When Sn$_2$Ni$_2$Sm (P2$_1$/m) (slab: large) is calculated with RPBE, the hydrogen adsorption energy calculated with the RPBE functional is -0.55 eV, the sulfur adsorption energy calculated with the RPBE functional is -2.05 eV and the DFT-RPBE ΔΔE_ads(H − S) is 1.50 eV.

We ran RPBE on the (110) surface plane of NiCaGe$_2$ (Cmcm) and found that its hydrogen adsorption energy calculated with the RPBE functional is 0.06 eV, its sulfur adsorption energy calculated with the RPBE functional is -1.544 eV and its DFT-RPBE ΔΔE_ads(H − S) is 1.60 eV.

When the (131) surface plane of Fe$_2$Ti$_4$As$_3$ (Amm2) is calculated with RPBE, the hydrogen adsorption energy calculated with the RPBE functional is -0.91 eV.

We ran RPBE on the (114) surface plane of ZnPt$_4$Ni$_3$ (I4/mmm) and found that its hydrogen adsorption energy calculated with the RPBE functional is -0.38 eV, its sulfur adsorption energy calculated with the RPBE functional is -1.49 eV and its DFT-RPBE ΔΔE_ads(H − S) is 1.11 eV.

When Pd$_{16}$B$_3$ (C2/c) is calculated with RPBE, the hydrogen adsorption energy calculated with the RPBE functional is -0.39 eV, the energy of adsorption of OH (GGA-RPBE) is -0.23 eV and the E$_{ads}$(H) − E$_{ads}$(OH) (RPBE) is -0.16 eV.

We ran RPBE on the (121) surface plane of Pt$_4$Ta (I4/m) and found that its hydrogen adsorption energy calculated with the RPBE functional is -0.36 eV, its sulfur adsorption energy calculated with the RPBE functional is -1.758 eV and its DFT-RPBE ΔΔE_ads(H − S) is 1.39 eV.

We ran RPBE on the (10$\bar{1}$) surface plane of yttrium pentaphosphide (P2$_1$/m) and found that its hydrogen adsorption energy calculated with the RPBE functional is 0.22 eV.

We ran RPBE on the (0001) surface plane of GaZr$_4$C$_3$ (P6$_3$/mmc) and found that its hydrogen adsorption energy calculated with the RPBE functional is -1.20 eV.

When the (100) surface of Fe2Co3Al (Cmmm) (slab: large) is calculated with RPBE, the hydrogen adsorption energy calculated with the RPBE functional is -0.51 eV.

We ran RPBE on the (001) surface plane of CoFeP (Pnma) (slab: large) and found that its hydrogen adsorption energy calculated with the RPBE functional is -0.177 eV.

We ran RPBE on the (001) surface plane of Pd$_2$LaGe$_2$ (I4/mmm) (slab: large) and found that its hydrogen adsorption energy calculated with the RPBE functional is -0.063 eV.

When the (10$\bar{1}$0) surface plane of Sn$_3$Zr$_5$ (P6$_3$/mcm) (slab: large) is calculated with RPBE, the hydrogen adsorption energy calculated with the RPBE functional is -0.807 eV.

We ran RPBE on the (001) surface plane of PdSc$_4$Te (P2$_1$/m) (slab: large) and found that its hydrogen adsorption energy calculated with the RPBE functional is -1.02 eV, its sulfur adsorption energy calculated with the RPBE functional is -3.81 eV and its DFT-RPBE ΔΔE_ads(H − S) is 2.80 eV.

We ran RPBE on the (001) surface plane of lanthanum monogermanide (Pnma) and found that its hydrogen adsorption energy calculated with the RPBE functional is -0.299 eV, its energy of adsorption of CO (GGA-RPBE) is -0.85 eV and its E$_{ads}$(H) − E$_{ads}$(CO) (RPBE) is 0.55 eV.

We ran RPBE on the (110) surface plane of chalcopyrite copper aluminum disulfide and found that its hydrogen adsorption energy calculated with the RPBE functional is 0.60 eV.

We ran RPBE on the (131) surface plane of Sn$_2$Zr (Fddd) and found that its hydrogen adsorption energy calculated with the RPBE functional is -0.24 eV, its oxygen adsorption energy calculated with the RPBE functional is -1.67 eV and its DFT-RPBE ΔΔE_ads(H − O) is 1.43 eV.

When the (010) surface plane of Ir$_2$Zr$_7$Te$_2$ (Imm2) is calculated with RPBE, the hydrogen adsorption energy calculated with the RPBE functional is -0.935 eV.

We ran RPBE on the (132) surface of Rh4SnSb (Cmcm) and found that its hydrogen adsorption energy calculated with the RPBE functional is -0.50 eV, its energy of adsorption of OH (GGA-RPBE) is 0.35 eV and its E$_{ads}$(H) − E$_{ads}$(OH) (RPBE) is -0.84 eV.

When the (100) surface plane of AlNaSe$_2$ (I4/mcm) is calculated with RPBE (remark: relaxed again to a volume 8% larger than its try's), the hydrogen adsorption energy calculated with the RPBE functional is 1.70 eV.

When the (111) surface plane of CuPtPd$_6$ (Fm$\bar{3}$m) is calculated with RPBE, the hydrogen adsorption energy calculated with the RPBE functional is -0.47 eV, the oxygen adsorption energy calculated with the RPBE functional is 1.18 eV and the DFT-RPBE ΔΔE_ads(H − O) is -1.66 eV.

We ran RPBE on the (10$\bar{1}$0) surface plane of Al$_3$IrNb$_2$ (P6$_3$/mmc) and found that its hydrogen adsorption energy calculated with the RPBE functional is -0.66 eV, its sulfur adsorption energy calculated with the RPBE functional is -2.59 eV and its DFT-RPBE ΔΔE_ads(H − S) is 1.93 eV.

We ran RPBE on the (131) surface plane of Mn$_6$N (C2/m) (remark: relaxed again to a b axis 10% shorter than its try's) and found that its hydrogen adsorption energy calculated with the RPBE functional is -0.55 eV, its nitrogen adsorption energy calculated with the RPBE functional is -1.43 eV and its DFT-RPBE ΔΔE_ads(H − N) is 0.88 eV.

When the (001) surface plane of rubidium ruthenate (Pnma) is calculated with RPBE (remark: relaxed again to a c axis 10% longer than its try's), the hydrogen adsorption energy calculated with the RPBE functional is -0.11 eV, the energy of adsorption of CH$_3$ (GGA-RPBE) is 1.40 eV and the E$_{ads}$(H) − E$_{ads}$(CH$_3$) (RPBE) is -1.50 eV.

When the (110) surface plane of Pt$_2$Mo (Immm) is calculated with RPBE, the hydrogen adsorption energy calculated with the RPBE functional is -0.36 eV, the energy of adsorption of CH$_3$ (GGA-RPBE) is 0.72 eV and the E$_{ads}$(H) − E$_{ads}$(CH$_3$) (RPBE) is -1.08 eV.

When the (111) surface of Pd3Au13 (Amm2) (slab: large) is calculated with RPBE, the hydrogen adsorption energy calculated with the RPBE functional is -0.20 eV, the energy of adsorption of OOH (GGA-RPBE) is 4.288 eV and the E$_{ads}$(H) − E$_{ads}$(OOH) (RPBE) is -4.49 eV.

When the (001) surface of PrAu9Zn3 (C2/m) is calculated with RPBE, the hydrogen adsorption energy calculated with the RPBE functional is 0.16 eV.

We ran RPBE on the (101) surface plane of Au$_{12}$Ca (I4/mmm) and found that its hydrogen adsorption energy calculated with the RPBE functional is -0.05 eV, its energy of adsorption of OH (GGA-RPBE) is -0.06 eV and its E$_{ads}$(H) − E$_{ads}$(OH) (RPBE) is 0.01 eV.

When the (103) surface of PrNi2Si2 (I4/mmm) is calculated with RPBE, the hydrogen adsorption energy calculated with the RPBE functional is -0.32 eV, the sulfur adsorption energy calculated with the RPBE functional is -1.92 eV and the DFT-RPBE ΔΔE_ads(H − S) is 1.59 eV.

When the (001) surface of NdCo9Ga4 (I4/mcm) is calculated with RPBE, the hydrogen adsorption energy calculated with the RPBE functional is -0.46 eV, the nitrogen adsorption energy calculated with the RPBE functional is -0.66 eV and the DFT-RPBE ΔΔE_ads(H − N) is 0.20 eV.

We ran RPBE on the (010) surface plane of Ta$_4$TiB$_6$ (Cmmm) (slab: large) and found that its hydrogen adsorption energy calculated with the RPBE functional is -0.994 eV.

When the (100) surface of Fe13Ge3 (Pm-3m) is calculated with RPBE, the hydrogen adsorption energy calculated with the RPBE functional is -0.31 eV, the sulfur adsorption energy calculated with the RPBE functional is -2.41 eV and the DFT-RPBE ΔΔE_ads(H − S) is 2.10 eV.

We ran RPBE on the (010) surface plane of Ru$_3$Pr$_2$Ge$_5$ (Ibam) and found that its hydrogen adsorption energy calculated with the RPBE functional is -0.23 eV, its nitrogen adsorption energy calculated with the RPBE functional is 0.31 eV and its DFT-RPBE ΔΔE_ads(H − N) is -0.539 eV.